{"compound": "T-phase (P42/nmc) HfO2 (112) film with 16 layers of metal ions and vacuum on both sides", "system": "orientation given in the axes of a 3.6 × 3.6 × 5.2 Å cell, both faces clean, constrained to its original symmetry", "method": "LDA on r²SCAN+rVV10 geometries", "remark": "not checked against measurements; keeps its phase only while its symmetry is held", "surface energy γ (mean of both faces) [J/m2]": 1.92, "energy above the bulk monoclinic (P21/c) polymorph [meV per cation]": 386.7, "unsigned vacuum potential jump ΔV_vac between opposite faces [eV]": 0.00}
{"compound": "adsorbate-free α-Al2O3(0001)", "system": "etch step SF4(g) → F (on 1 Al) + SF3 (near the surface, with no covalent bond to it), where the SF3 is held as a cation (SF4 breaking its S-F bond), cell area 1.37 nm²", "method": "r²SCAN+rVV10", "remark": "charges from the smooth valence density", "total QTAIM charge of the gas-derived atoms at the transition state [e]": -0.22, "Bader charge summed over all atoms from the incoming gas in the adsorbed-product configuration [e]": -0.20}
{"compound": "amorphous In-Ga-Zn-O (In:Ga:Zn = 2:1:2)", "system": "91 O atoms, quenched, defect-free, sample ID 2", "method": "r²SCAN", "remark": "not checked against measurements; a learned potential made the glass", "initial-state contribution to the oxygen 1s binding-energy shift, averaged over the 4 sites bonded to 1 gallium and 2 zinc atoms and referenced to the average of all oxygen sites [eV]": -0.28, "initial-state contribution to the oxygen 1s binding-energy shift, averaged over the 5 sites bonded to 2 indium and 1 gallium atoms and referenced to the average of all oxygen sites [eV]": -0.19, "average initial-state O 1s binding energy shift of the 13 atoms coordinated by 2 In, 1 Ga and 1 Zn relative to the overall O average [eV]": 0.11, "initial-state contribution to the oxygen 1s binding-energy shift, averaged over the 12 sites bonded to 2 indium and 2 zinc atoms and referenced to the average of all oxygen sites [eV]": 0.02, "site-averaged O 1s binding energy shift ΔEB neglecting final-state effects for the 3 atoms with a first coordination shell of 3 In, relative to the overall O average [eV]": -0.47, "initial-state contribution to the oxygen 1s binding-energy shift, averaged over the 4 sites bonded to 3 indium and 1 gallium atoms and referenced to the average of all oxygen sites [eV]": 0.15}
{"compound": "α-aluminum trifluoride", "system": "As substitutional on F, chemical potentials referenced to the elemental phases", "method": "rev-vdW-DF2 with HSE06 band edges", "remark": "not converged with the cell's size; not checked against measurements", "defect formation energy at mid-gap [eV]": 9.28, "most stable charge state with the Fermi level at midgap [e]": 1}
{"compound": "dissociation of adsorbed Co(CH3N(CH3)CH2CHN(CH3)CH3) into adsorbed Co and adsorbed CH3N(CH3)CH2CHN(CH3)CH3 on Al/Co-terminated CoAl(110)", "method": "harmonic transition-state theory on RPBE//rev-vdW-DF2", "remark": "may include the slab's own magnetism; the program warned about an electronic state", "log10 of the backward rate constant in site⁻¹ s⁻¹ at 300 °C and unit coverages": 2.5}
{"compound": "HI* dissociation to H* and I* on the Si-terminated (112) surface of tetragonal WSi2", "method": "harmonic transition-state theory on optB88-vdW//rev-vdW-DF2", "remark": "the same calculation in rev-vdW-DF2 missed its lab check on barriers", "decadic logarithm of the forward rate coefficient in s⁻¹ at 200 °C": 12.4, "decadic logarithm of the forward rate coefficient in s⁻¹ at 300 °C": 12.3, "decadic logarithm of the forward rate coefficient in s⁻¹ at 400 °C": 12.3, "log10 of the backward rate constant in site⁻¹ s⁻¹ at 300 °C and unit coverages": -3.3, "log10 of the reaction probability per gas-surface collision at 300 °C": -0.1}
{"compound": "reaction Ni(iPr-dad)2(g) + 2 SiH3N(CH3)2(g) → NiSi2(s) + 4 CH3C(CH2)NH2(g) + 2 CH3NCH2(g) + 2 C2H4(g) + 2 H2(g)", "system": "iPr-dad: 1,4-diisopropyl-1,4-diazabutadiene", "method": "rev-vdW-DF2", "remark": "this method missed its lab check, putting depositions too far uphill", "electronic reaction energy ΔEr [eV]": 3.46, "ΔrG at 200 °C, pi = 1 bar for every gas [eV]": -2.35, "ΔrG at 300 °C, pi = 1 bar for every gas [eV]": -3.47, "ΔrG at 400 °C, pi = 1 bar for every gas [eV]": -4.60}
{"compound": "bare RuAl(110)", "system": "Ta atom (bonded to 5 N, and to 2 Al of the surface) of intact adsorbed Ta(NMe2)5, coverage 1.00 per nm²", "method": "r²SCAN on r²SCAN+rVV10 geometries", "remark": "at best metastable, as a reacted form is lower", "net Bader charge of the tantalum atom in the ground state [e]": 2.34, "Bader charge of Ta with the core hole (hole charge included) [e]": 1.85, "adsorbate's uptake of Bader electrons in response to core ionisation (overstates the charge transfer)": 1.09}